With r²SCAN+rVV10, we obtain for the Wulff shape of monoclinic (P21/c) Hf0.5Zr0.5O2 (with water at a chemical potential of -1.0 eV from a free molecule's energy at 0 K, built from the faces (-101), (-111), (001), (010), (011), (100), (101), (110), (111)) (remark: not checked against measurements) an area share of the (011) faces of 14 %, an area share of the (110) faces of 22 % and an area share of the (101) faces of 0.0 %.